Computed values

crystal, space group, functional, result
Ac2MgSiN4, I-4, HSE06, computed band gap 3.0 eV
Ac3Cu3P4, R-3m, r2SCAN, volume 23 Å³/atom
Sc4SiS2(011) slab, Cmcm, r2SCAN, surface energy 1.1 J/m2
BaSn2Bi, P4/mmm, r2SCAN+rVV10, density 7.73 g/cm³; energy above competing phases 123 meV/atom; cohesive energy 3.35 eV/atom; states at Fermi level 0.64 per eV per atom